Simulation summary

1. KLiS (P6_3/mmc), substitutional bromine impurity at the sulfur site (BrS), 1 in 8: DD-PBE0 (remark: doubtful) net magnetic moment of the simulation cell (spin only) 0.500 μB, maximum site-projected spin moment 0.006 μB
2. Y6FeTe2 (P-62m), substitutional chlorine impurity at the tellurium site (ClTe), 1 in 6: HSE06 DOS near E_F (about ±0.4 eV) 0.684 states/eV per atom, spin polarization ratio near the Fermi energy 12.82 %, net magnetic moment of the simulation cell (spin only) 6.192 μB, maximum site-projected spin moment 3.016 μB
3. URhIn (P-62m): LDA computed band gap 0.0 eV
4. NaScBi2O6 (R3), substitutional tellurium impurity at the bismuth site (TeBi) (site 1 of 2), 25% Te: WC (remark: doubtful) net magnetic moment of the simulation cell (spin only) 0.972 μB, maximum site-projected spin moment 0.159 μB
5. BaSrGe (F-43m): PBEsol volume 39 Å3/atom
6. scheelite-type LuPO4, neutral interstitial lithium atom (Li_i), 24-atom cell: r2SCAN maximum atomic displacement in the host lattice 0.140 Å
7. antiferrodistortive SrTiO3, substitutional molybdenum impurity at the strontium site (MoSr), 1 in 8: r2SCAN (remark: doubtful: the moment doesn't fit the electron count, so bands are partly filled on this k-mesh) net magnetic moment of the simulation cell (spin only) 3.876 μB, maximum site-projected spin moment 2.043 μB
8. CaPtAs (P-6m2), (11-20) surface, 6.3 Å film: r²SCAN+SOC (remark: doubtful: it includes the strain energy of another functional's geometry) surface energy 1.1 J/m²
9. CoAg3Zn4 (110) (P4/mmm), 8.0 Å film: HSE06 DOS near E_F (about ±0.2 eV) 0.297 states/eV per atom, maximum site-projected spin moment 1.907 μB
10. TiVO4 (C2/m): MVS maximum site-projected spin moment 0.953 μB
11. La2Rh3Ge (R-3m), neutral Ge vacancy, 24-atom cell, from the pure elements: SevenNet-l3i5 (machine-learned potential) E_f 2.8 eV
12. Sn2GeSi3N8 (Cc): PBEsol longitudinal sound velocity v_l (polycrystalline) 7.686 km s⁻¹, aggregate shear-wave velocity V_S 4.152 km s⁻¹, Debye temperature from elastic constants 591.2 K
13. Rh4Zn3Sb (I4/mmm): MS0 DOS near E_F (about ±0.2 eV) 0.213 states/eV per atom
14. HfTi2N2 (100) (Immm), 9.3 Å film: r²SCAN+D3(BJ)-ATM+SOC E_vac − E_F 3.3 eV
15. Sn5Ge3O8 (Pmm2), sheet, 2 layers: r2SCAN (remark: doubtful) ionization energy 4.5 eV
16. SnGe2 (001) (I4_1/amd), 9.0 Å film, hydrogen-capped: N12 EA 3.8 eV
17. Sc5Si2Te (Fmmm): MS0 DOS near E_F (about ±0.4 eV) 1.083 states/eV per atom
18. V8Ga2C3N3 (P-3m1), substitutional boron impurity at the carbon site (B_C) (site 1 of 2), 16.7% B: r²SCAN+D3(BJ)-ATM DOS near E_F (about ±0.4 eV) 0.602 states/eV per atom
19. MgLaSb2 (P4/nmm), neutral antimony vacancy (VSb) (4-fold site), 32-atom cell: PBEsol DOS near E_F (about ±0.4 eV) 0.505 states/eV per atom
20. Zn2AlGa3Se8 (R-3m): GAM formation energy per atom -0.3 eV atom⁻¹
21. Zr4GeC2S (P-6m2): PBEsol volume 16 Å3/atom
22. SrCuNiF6 (100) (C2), 8.1 Å film: HSE06 net magnetization 0.3 μB per atom
23. HfS3 (P2_1/m), substitutional antimony impurity at the sulfur site (SbS) (site 3 of 3), 1 in 24: rVV10 substitutional energy 3.8 eV
24. SrAgZnSi2 (100) (I-4m2), 8.5 Å film: BLYP DOS near E_F (about ±0.2 eV) 0.371 states/eV per atom